Computed values

Formula; Case; Functional; Surface energy [J/m2]
O3-NaScO₂; (112̄0) facet, 9.4 Å film; PET-OMat-S (machine-learned potential); 1.38